Y$_3$NiLi$_2$Al$_3$ (No. 189), with the lattice vectors of Y$_3$NiZn$_2$Al$_3$ by PBEsol => phonon-induced electrical resistivity parallel to the basal plane at 300 K 96.83 uOhm cm, e-ph resistivity at 300 K (I ∥ c) 63.25 uOhm cm, electron-phonon coupling constant λ 0.488, electron MFP at 300 K 2.165 nm
LaZnAuAg (No. 160) by r2SCAN => phonon-induced electrical resistivity parallel to the basal plane at 300 K 38.49 uOhm cm, e-ph resistivity at 300 K (I ∥ c) 120.9 uOhm cm, electron-phonon coupling constant λ 0.909, electron MFP at 300 K 2.651 nm
copper, uniaxially strained by +2% along [001] by PBEsol => phonon-induced electrical resistivity parallel to the basal plane at 300 K 1.676 uOhm cm, e-ph resistivity at 300 K (I ∥ c) 1.662 uOhm cm, electron-phonon coupling constant λ 0.121, electron MFP at 300 K 40.55 nm; vs lab value: unstrained Cu (Fm-3m): resistivity 1.724 μΩ cm (293 K), resistivity 1.67 μΩ cm (293 K, bulk), electron–phonon coupling constant 0.08 (femtosecond pump-probe reflectivity)
Ta$_3$W$_2$N$_5$ (No. 187), with the lattice vectors of Ta$_3$Nb$_2$N$_5$ by PBEsol (remark: doubtful) => phonon-induced electrical resistivity parallel to the basal plane at 300 K 120.9 uOhm cm, e-ph resistivity at 300 K (I ∥ c) 114.3 uOhm cm, electron-phonon coupling constant λ 2.456, electron MFP at 300 K 2.170 nm
SrNiCuSi (P63mc) by r2SCAN => phonon-induced electrical resistivity parallel to the basal plane at 300 K 8.083 uOhm cm, e-ph resistivity at 300 K (I ∥ c) 167.7 uOhm cm, electron-phonon coupling constant λ 0.263, electron MFP at 300 K 12.13 nm
Nb$_4$TaMo$_3$ (No. 123) by r2SCAN => phonon-induced electrical resistivity parallel to the basal plane at 300 K 8.567 uOhm cm, e-ph resistivity at 300 K (I ∥ c) 12.90 uOhm cm, electron-phonon coupling constant λ 0.539, electron MFP at 300 K 8.005 nm
In$_2$GaNSb$_2$ (No. 156) by PBEsol (remark: doubtful) => phonon-induced electrical resistivity parallel to the basal plane at 300 K 89.99 uOhm cm, e-ph resistivity at 300 K (I ∥ c) 239.4 uOhm cm, electron-phonon coupling constant λ 0.463, electron MFP at 300 K 4.843 nm
TiPt$_2$Ni (No. 139) by PBEsol => phonon-induced electrical resistivity parallel to the basal plane at 300 K 18.32 uOhm cm, e-ph resistivity at 300 K (I ∥ c) 11.04 uOhm cm, electron-phonon coupling constant λ 0.200, electron MFP at 300 K 9.555 nm